According to DFT-LDA, Mg4HfZrFe2Rh8 (I4/mmm) (remark: doubtful: it includes the strain energy of another functional's geometry) has a formation enthalpy of -0.50 eV/atom. At the HSE06 hybrid DFT level, CdZn7O8 (P3m1) shows a calculated minimum direct band gap of 2.188 eV.